Calculated properties

crystal  system  theory  remark  result
reaction CHC(C)O* + O* → CC(C)O* + OH* on the Ru(10-15) surface  -  RPBE//rev-vdW-DF2  not checked against measurements  energy change of the surface reaction, each species adsorbed on its own 0.37 eV
non-crystalline HfO2 with 6.7 surface OH groups per square nanometer  reaction C3H7O* → C3H6 + O* + H* at a full inhibitor layer of isopropanol (bound by iPrOH + OH* → C3H7O* + H2O; 5.0 per nm²), A = 1.19 nm² per cell  r2SCAN+rVV10  this method missed its lab check on layers' densities and losses; one patch of a glass that a learned potential made  ΔE_rxn (adsorbed products) 0.87 eV; reaction energy to the separated products 1.24 eV; energy of desorption of the volatile product 0.38 eV
the reaction SiH2F* → SiH2* + F* on Ni-terminated δ-Ni2Si(100) (axes b < a < c)  -  optB88-vdW//rev-vdW-DF2  not checked against measurements  energy change of the surface reaction, each species adsorbed on its own 0.87 eV
Zr2Al2O7 (amorphous)  reaction Zr-O + H2O → Zr-OH + H-O of one molecule with one Zr-O bond, for cleavage of one 2.23 Å bond selected for a low transition-state energy, where the attacked Zr has 7 O neighbors and the departing O has 3 Zr neighbors, with angles of 87° and 146° to the bond at that O  r2SCAN+rVV10  this method missed its lab check on reaction energies; a learned potential made the glass; other bonds change too; the search is unsure in glasses with a metal; the molecule falls apart with no barrier  net reaction energy E_rxn (reference: molecule in vacuum and empty glass matrix, negative values favorable) -1.00 eV
clean Mo(110)  reaction MoO2Cl2 → MoO2Cl2* (between the inhibitors) at a full inhibitor layer of hexafluoroacetylacetone (enol) (bound by Hhfac → C5HO2F6* + ½ H2; 2.6 per nm²), A = 1.54 nm² per cell  rev-vdW-DF2//r2SCAN+rVV10  not checked against measurements; the inhibitors move aside, over an unknown barrier  reaction energy from the separated reactants to the adsorbed products -1.81 eV
SiO* dissociation to O* and Si* on the Ir(111) surface  -  r2SCAN+rVV10//rev-vdW-DF2  not checked against measurements  energy change of the surface reaction, each species adsorbed on its own 0.46 eV
the reaction CH2N* → CH2* + N* on Cu(111)  -  rev-vdW-DF2  not checked against measurements  energy change of the surface reaction, each species adsorbed on its own 1.87 eV
*SiF2CH3 → *SiFCH3 + *F on the Co/Si-terminated CoSi(100) facet  -  RPBE//rev-vdW-DF2  not checked against measurements  energy change of the surface reaction, each species adsorbed on its own 0.47 eV
the reaction CH* → C* + H* on Ni/Si-terminated NiSi(111)  -  optB88-vdW//rev-vdW-DF2  not checked against measurements; the surface itself rearranges  energy change of the surface reaction, each species adsorbed on its own 0.39 eV
the reaction RhCl3* + BH2* → RhCl2* + BH2Cl* on Rh(111)  -  rev-vdW-DF2  this method puts whole depositions too far uphill  energy change of the surface reaction, each species adsorbed on its own 0.06 eV
the reaction NbCl* + H* → Nb* + HCl* on Si-terminated NbSi2(10-12)  -  rev-vdW-DF2  this method puts whole depositions too far uphill; the surface itself rearranges  energy change of the surface reaction, each species adsorbed on its own 2.45 eV
H loss from CH2NH2* to give CH2NH* and H* on the Si-terminated (210) facet of HfSi (axis convention b < c < a)  -  r2SCAN+rVV10//rev-vdW-DF2  not checked against measurements  energy change of the surface reaction, each species adsorbed on its own -0.19 eV
sp²-bonded a-BN  reaction B-N + HF → B-F + H-N of one molecule with one B-N bond, scission of a representative 1.46 Å bond, with 3 N around the attacked boron and 3 B around the leaving nitrogen, whose other bonds lie 121° and 129° from it  PBE0-D3(BJ) on r2SCAN+rVV10 geometries  the same calculation in r2SCAN+rVV10 missed its lab check on reaction energies; the glass is a bond-switching model  net reaction energy E_rxn (reference: molecule in vacuum and empty glass matrix, negative values favorable) -0.49 eV
bare TiN(100)  reaction Ru(EtCp)2 → C14H17Ru* + H* (by C-H scission, on the surface's metal atoms; Ru(EtCp)2 = bis(ethylcyclopentadienyl)ruthenium) at a full inhibitor layer of hexamethyldisilazane (bound by SiMe3(NHSiMe3) → Si2C6H18N* + ½ H2; 1.7 per nm²), less one molecule per cell,, 1.78 nm² cell  optB88-vdW//r2SCAN+rVV10  not checked against measurements; its electronic state is in doubt; other bonds change too  reaction energy from the separated reactants to the adsorbed products -0.45 eV
SiH2F2(ads) → SiHF2(ads) + H(ads) on C54-TiSi2(131) (Si/Ti termination, a < b < c)  -  rev-vdW-DF2  not checked against measurements  energy change of the surface reaction, each species adsorbed on its own -0.48 eV
hydrogenated amorphous silicon carbide (SiC:H) with 42% H (modelled as Si40C44H60)  reaction Si-C + H2O → Si-OH + H-C of one molecule with one Si-C bond, at one 1.91 Å bond picked for a low product, with the attacked Si bonded to 1 H and 3 C, and the leaving C to 1 H and 3 Si at angles of 101°, 103° and 131° to the bond  r2SCAN+rVV10  this method missed its lab check on reaction energies; the glass is a bond-switching model  net reaction energy E_rxn (reference: molecule in vacuum and empty glass matrix, negative values favorable) -1.70 eV
H-covered Si(001)-2×1, with one Sb atom just under the site  reaction H* + H* → H2(g) (recombinative desorption) at neighbouring atoms of two dimers in one row (Si-H and Si-H), A = 2.36 nm² per surface cell  RPBE//r2SCAN+rVV10  not checked against measurements; its electronic state is in doubt  reaction energy to the separated products 0.96 eV; reaction energy with products still adsorbed 0.98 eV; energy required to desorb the gaseous product -0.03 eV
decomposition of adsorbed CH3C(C)(CH2)NH2 to adsorbed CH3C(C)CH2 and NH2 over the Mo/N-terminated (001) surface of β-Mo2N  -  r2SCAN+rVV10//rev-vdW-DF2  not checked against measurements  energy change of the surface reaction, each species adsorbed on its own -0.58 eV
Ti(CH3CH(CH2)CH3)F3(ad) → TiF3(ad) + CH3CH(CH2)CH3(ad) (γ-TiAl(110) slab, Al termination)  -  optB88-vdW//rev-vdW-DF2  this method puts whole depositions too far uphill  energy change of the surface reaction, each species adsorbed on its own 0.62 eV
a-WO3 with 4.1 OH/nm² (W native oxide model)  reaction C2H5O* → C2H4 + O* + H* at a full inhibitor layer of ethanol (bound by EtOH + OH* → C2H5O* + H2O; 3.4 per nm²), A = 1.46 nm² per cell  r2SCAN+rVV10  this method missed its lab check on layers' densities and losses; may be too low, as electrons probably enter the slab's coarsely sampled conduction band; one patch of a glass that a learned potential made  ΔE_rxn (adsorbed products) 0.77 eV; reaction energy to the separated products 1.09 eV; energy of desorption of the volatile product 0.31 eV
beta-Si3N4 (0001) with 6.0 OH and 6.0 NH groups per nm²  reaction O-H* + Hf(MeCp)2Me2 → O-Hf(MeCp)2Me* + CH4 (Hf(MeCp)2Me2 = dimethylbis(methylcyclopentadienyl)hafnium), A = 1.50 nm² per cell  HSE06-D3(BJ)//r2SCAN+rVV10  not checked against measurements; the slab has a lower form  reaction energy from the separated reactants to the adsorbed products -2.65 eV; energy of the separated products relative to the separated reactants -2.48 eV; reaction energy from the separated reactants to the separated products, with the surface annealed -2.58 eV; energy of desorption of the volatile product 0.17 eV
clean W(110)  reaction Mo(C6H6)2 → C12H11Mo* + H* (by C-H scission) at a full inhibitor layer of acetylacetone (enol) (bound by Hacac → C5H7O2* + ½ H2; 2.7 per nm²), A = 1.48 nm² per cell  rev-vdW-DF2//r2SCAN+rVV10  not checked against measurements; a structure isn't fully relaxed  reaction energy from the separated reactants to the adsorbed products 2.23 eV
formation of Ni(CH2CHCH)* and H* from Ni(CH2CHCH2)* on the Al/Ni-terminated NiAl(110) slab with Al preadsorbed at an areal density of 12.8 nm⁻²  in-plane cell area 0.94 nm²  r2SCAN+rVV10//rev-vdW-DF2  this method puts whole depositions too far uphill  energy change of the surface reaction, each species adsorbed on its own 0.61 eV
non-crystalline SiO2 with 4.1 surface OH per nm²  reaction O-H* + O-Hf(OMe)3* → (O)2Hf(OMe)2* + MeOH (later ligand exchange; following O-H* + Hf(OMe)4 → O-Hf(OMe)3* + MeOH; the grafted Hf is bonded to one O and two OH of the surface), A = 1.45 nm² per surface cell  HSE06-D3(BJ)//r2SCAN+rVV10  not checked against measurements; one patch of a glass that a learned potential made  reaction energy to the separated products 0.48 eV; reaction energy with products still adsorbed -0.13 eV; energy required to desorb the gaseous product 0.61 eV
reaction Si2* → 2 Si* on Si-terminated PtSi(011) (axes b < a < c)  -  r2SCAN+rVV10//rev-vdW-DF2  not checked against measurements  energy change of the surface reaction, each species adsorbed on its own 0.13 eV
non-crystalline Al2O3 with 7.2 surface OH groups per square nanometer  reaction O-H* + MoCl5 → O-MoCl4* + HCl at a full inhibitor layer of acetylacetone (enol) (bound by Hacac + OH* → C5H7O2* + H2O; 3.6 per nm²), A = 1.11 nm² per cell  optB88-vdW//r2SCAN+rVV10  not checked against measurements; a surface atom is drawn up, over an unknown barrier; one patch of a glass that a learned potential made; the slab has a lower form  reaction energy from the separated reactants to the adsorbed products -0.58 eV; energy of the separated products relative to the separated reactants -0.31 eV
SiCl2I(ads) → SiClI(ads) + Cl(ads) on Si-terminated TaSi2(10-12)  -  RPBE//rev-vdW-DF2  not checked against measurements  energy change of the surface reaction, each species adsorbed on its own -0.05 eV
the reaction Al(N(CH3)2)2I* → Al(N(CH3)2)2* + I* on Al/Sc-terminated Al3Sc(111)  -  optB88-vdW//rev-vdW-DF2  this method puts whole depositions too far uphill  energy change of the surface reaction, each species adsorbed on its own -0.11 eV
non-crystalline TiO2 with 4.1 surface OH groups per square nanometer  reaction MoCp2H2 → MoH(C5H5)2* + H* (MoCp2H2 = bis(cyclopentadienyl)dihydridomolybdenum), A = 1.46 nm² per cell  HSE06-D3(BJ)//r2SCAN+rVV10  not checked against measurements; one patch of a glass that a learned potential made  reaction energy from the separated reactants to the adsorbed products -0.03 eV
amorphous Ta3N5  reaction Ta-N + H2O → Ta-OH + H-N of one molecule with one Ta-N bond, mean over 3 typical bonds  PBE0-D3(BJ) on r2SCAN+rVV10 geometries  the same calculation in r2SCAN+rVV10 missed its lab check on reaction energies; a learned potential made the glass; the search is unsure in glasses with a metal; many such bonds gave no path; at some sites the attacked bond doesn't fully break  net reaction energy E_rxn (reference: molecule in vacuum and empty glass matrix, negative values favorable) -0.78 eV
Si36N22C28H54 model of a-SiCN:H at 39 at% H  reaction Si-CH3 + HBr → Si-Br + CH4 of one molecule with one Si-CH3 bond, attack at the Si of one SiN2C2 unit, 1.86 Å bond taken as typical, leaving C attached to 3 H and 1 Si at 110°, 110° and 113° to this bond  r2SCAN+rVV10  this method missed its lab check on reaction energies; the glass is a bond-switching model  ΔE_rxn (vs. free molecule + empty glass, by-product removed to the gas phase, negative = favourable) -1.26 eV
a-Si2N2O with coverages of 1.7 nm⁻² for NH2, 3.4 nm⁻² for OH and 3.4 nm⁻² for NH  etch step (*NH)(*O)SiF2 + H2O(g) → (*NH)SiF2(OH) + *OH (H2O breaking the Si-O back bond; once the site has reacted with 1 HF), at the Si that starts bonded to F at 1.58, F at 1.60, O at 1.62 and N at 1.68 Å, whose 1.62 Å bond breaks, 1.18 nm² cell  r2SCAN+rVV10  not checked against measurements; its edge-sharing tetrahedra may be unusually reactive; one patch of a glass that a learned potential made; one site of one small amorphous model; the surface is metastable, as it has a lower form  ΔE_rxn from isolated reactants to product 0.03 eV